Compound; Symmetry; Method; Transverse speed of sound in a polycrystal [km/s]; Elastic Debye temperature [K]
Al2Ga2SiO8; C2/m, No. 12; GGA-PBEsol; 4.726; 727.9
Sc5GaN6; P-62m; GGA-PBEsol; 4.119; 587.5
Sn2Zn4SiGeN8; P1, No. 1; PET-OMAD-S+D3(BJ) (machine-learned potential); 3.568; 520.9
ordered Si0.875Ge0.125; P-43m, No. 215; GGA-PBEsol; 4.676; 563.9
Al5PAs4; R3m; GGA-PBE; 3.498; 406.9
Y3LuN4; Pm-3m; PET-MAD-S 1.6 (machine-learned potential); 4.211; 567.2
PdPt3S4; Fmmm; PET-OMat-S (machine-learned potential); 1.850; 232.3
In3ScO6; R3, No. 146; MACE-MPA-0 (machine-learned potential); 3.224; 457.9
ScGa2N3; Cm, No. 8; GGA-PBE; 3.733; 532.6
Zr2CN; P4/mmm, No. 123; GGA-PBEsol; 5.107; 728.7
MgCd2Zn3O6; R3; SevenNet-l3i5 (machine-learned potential); 2.382; 333.2
RuAl3Sc4; Im-3m, No. 229; PET-OMat-S (machine-learned potential); 3.779; 472.2
Cd3Zn3Mg2O8; Pm, No. 6; MACE-MPA-0+D3(BJ) (machine-learned potential); 2.306; 324.6
Hf3Zr2TiN6; P2/m; PET-OMat-S (machine-learned potential); 3.644; 533.9
SrBa2Na3P3; Amm2, No. 38; MACE-MPA-0 (machine-learned potential); 2.574; 281.2
NbTaY2O8; C2, No. 5; MACE-MPA-0 (machine-learned potential); 3.156; 449.6
Rb8Se3S; Pm-3m; PET-MAD-S 1.6+D3(BJ) (machine-learned potential); 1.444; 139.6
NiCoRuVSi8; Cm, No. 8; MACE-MPA-0 (machine-learned potential); 3.097; 429.8
Zn3MgGe2Si2N8; P1, No. 1; PET-OMat-S (machine-learned potential); 4.537; 670.1
AlGaAsP; I212121, No. 24; GFN1-xTB (tight binding); 2.993; 353.2
ZnHg3Cd4Te8; C2; PET-OMat-S (machine-learned potential); 1.506; 152.6
Ba4Zn2AsPBi2; Cm; PET-OMat-S (machine-learned potential); 1.622; 165.1
Cu4IBr3; P-43m; PET-MAD-S 1.6 (machine-learned potential); 1.478; 173.2
Fe3W; Fm-3m; MACE-MPA-0 (machine-learned potential); 2.561; 369.6